First-principles data

crystal & symmetry & system & functional & result \\
\hline
Ba$_{7}$Au$_{2}$In$_{2}$ & No. 65 & Mössbauer signal from 197Au nuclei & r²SCAN & quadrupolar splitting for Au -1.40 mm/s; electric field gradient V$_{zz}$ at Au -12.8 ×10²¹ V/m²; EFG asymmetry (Au) 0.46 \\
Ba$_{2}$SrAu$_{6}$ & No. 191 & Mössbauer signal from 197Au nuclei & r²SCAN & quadrupolar splitting for Au 2.85 mm/s; electric field gradient V$_{zz}$ at Au 26.8 ×10²¹ V/m²; EFG asymmetry (Au) 0.12 \\
Tb2Au2In & P4/mbm & 197Au Mössbauer spectrum & r²SCAN & quadrupolar splitting for Au 2.37 mm/s; electric field gradient V$_{zz}$ at Au 21.4 ×10²¹ V/m²; EFG asymmetry (Au) 0.53 \\
Ta2AuZn & P4mm & 197Au Mössbauer spectrum & r²SCAN & quadrupolar splitting for Au -0.71 mm/s; electric field gradient V$_{zz}$ at Au -6.69 ×10²¹ V/m²; EFG asymmetry (Au) 0.00 \\
Sc3MgIr2 & P4/mmm & 193Ir Mössbauer spectrum & r²SCAN & quadrupolar splitting for Ir 1.22 mm/s; electric field gradient V$_{zz}$ at Ir 7.94 ×10²¹ V/m²; EFG asymmetry (Ir) 0.00 \\
Sr2CuAuSb2 & P-6m2 & 197Au Mössbauer spectrum & r²SCAN+rVV10 & quadrupolar splitting for Au 4.84 mm/s; electric field gradient V$_{zz}$ at Au 45.6 ×10²¹ V/m²; EFG asymmetry (Au) 0.00 \\
Pt2AuZn6 & Immm & 197Au Mössbauer spectrum & r²SCAN & quadrupolar splitting for Au 1.46 mm/s; electric field gradient V$_{zz}$ at Au 13.8 ×10²¹ V/m²; EFG asymmetry (Au) 0.03 \\
PtCu$_{4}$Au$_{2}$ & No. 139 & Mössbauer signal from 197Au nuclei & r²SCAN & quadrupolar splitting for Au -2.68 mm/s; electric field gradient V$_{zz}$ at Au -23.5 ×10²¹ V/m²; EFG asymmetry (Au) 0.69 \\
RbNaAuAs & No. 11 & Mössbauer signal from 197Au nuclei & r²SCAN+rVV10 & quadrupolar splitting for Au -5.29 mm/s; electric field gradient V$_{zz}$ at Au -48.0 ×10²¹ V/m²; EFG asymmetry (Au) 0.49 \\
CsRbAuH$_{3}$ & No. 194 & Mössbauer signal from 197Au nuclei & r²SCAN & quadrupolar splitting for Au 10.25 mm/s; electric field gradient V$_{zz}$ at Au 96.6 ×10²¹ V/m²; EFG asymmetry (Au) 0.00 \\
TlAlIrO$_{6}$ & No. 163 & Mössbauer signal from 193Ir nuclei & r²SCAN & quadrupolar splitting for Ir 0.83 mm/s; electric field gradient V$_{zz}$ at Ir 5.39 ×10²¹ V/m²; EFG asymmetry (Ir) 0.16 \\
Ca2AuBi & P4/mmm & 197Au Mössbauer spectrum & r²SCAN+rVV10 & quadrupolar splitting for Au -1.30 mm/s; electric field gradient V$_{zz}$ at Au -12.3 ×10²¹ V/m²; EFG asymmetry (Au) 0.00 \\
La$_{3}$IrGa$_{3}$ & No. 12 & Mössbauer signal from 193Ir nuclei & r²SCAN & quadrupolar splitting for Ir 3.53 mm/s; electric field gradient V$_{zz}$ at Ir 22.3 ×10²¹ V/m²; EFG asymmetry (Ir) 0.41 \\
V$_{3}$Rh$_{3}$Ir$_{2}$ & No. 71 & Mössbauer signal from 193Ir nuclei & r²SCAN & quadrupolar splitting for Ir -0.75 mm/s; electric field gradient V$_{zz}$ at Ir -4.67 ×10²¹ V/m²; EFG asymmetry (Ir) 0.54 \\
NbPd$_{6}$Au$_{2}$ & No. 136 & Mössbauer signal from 197Au nuclei & r²SCAN & quadrupolar splitting for Au -1.14 mm/s; electric field gradient V$_{zz}$ at Au -10.7 ×10²¹ V/m²; EFG asymmetry (Au) 0.23 \\
Ti$_{2}$PdAu & No. 123 & Mössbauer signal from 197Au nuclei & r²SCAN & quadrupolar splitting for Au -1.67 mm/s; electric field gradient V$_{zz}$ at Au -15.8 ×10²¹ V/m²; EFG asymmetry (Au) 0.00 \\
LaMgIr4 & F-43m & 193Ir Mössbauer spectrum & r²SCAN & quadrupolar splitting for Ir -3.40 mm/s; electric field gradient V$_{zz}$ at Ir -22.0 ×10²¹ V/m²; EFG asymmetry (Ir) 0.00 \\
Sr$_{2}$Ni$_{3}$IrSn$_{4}$ & No. 115 & Mössbauer signal from 193Ir nuclei & r²SCAN & quadrupolar splitting for Ir -0.40 mm/s; electric field gradient V$_{zz}$ at Ir -2.59 ×10²¹ V/m²; EFG asymmetry (Ir) 0.00 \\
La$_{5}$IrGe$_{2}$ & No. 55 & Mössbauer signal from 193Ir nuclei & r²SCAN & quadrupolar splitting for Ir 4.65 mm/s; electric field gradient V$_{zz}$ at Ir 26.4 ×10²¹ V/m²; EFG asymmetry (Ir) 0.96 \\
Ca3IrCu & Pmmn & 193Ir Mössbauer spectrum & r²SCAN & quadrupolar splitting for Ir 1.89 mm/s; electric field gradient V$_{zz}$ at Ir 11.9 ×10²¹ V/m²; EFG asymmetry (Ir) 0.44 \\
ordered Hf$_{0.5}$Ti$_{0.5}$Ir & No. 63 & Mössbauer signal from 193Ir nuclei & r²SCAN & quadrupolar splitting for Ir -0.76 mm/s; electric field gradient V$_{zz}$ at Ir -4.85 ×10²¹ V/m²; EFG asymmetry (Ir) 0.34 \\
Y$_{3}$Au$_{2}$Zn$_{9}$ & No. 71 & Mössbauer signal from 197Au nuclei & r²SCAN & quadrupolar splitting for Au 1.84 mm/s; electric field gradient V$_{zz}$ at Au 15.1 ×10²¹ V/m²; EFG asymmetry (Au) 0.97 \\
TaIr2Pd & P4/mmm & 193Ir Mössbauer spectrum & r²SCAN & quadrupolar splitting for Ir 1.46 mm/s; electric field gradient V$_{zz}$ at Ir 9.46 ×10²¹ V/m²; EFG asymmetry (Ir) 0.05 \\
Co3Ir2 & R-3m & 193Ir Mössbauer spectrum & r²SCAN & quadrupolar splitting for Ir 0.79 mm/s; electric field gradient V$_{zz}$ at Ir 5.10 ×10²¹ V/m²; EFG asymmetry (Ir) 0.00 \\